First-principles data

- Cu<sub>3</sub>Au<sub>2</sub>Sn [No. 5]: r2SCAN+SOC (remark: doubtful) mixing energy relative to Au<sub>5</sub>Sn and Cu<sub>5</sub>Sn in the R32 structure -18.58 meV atom⁻¹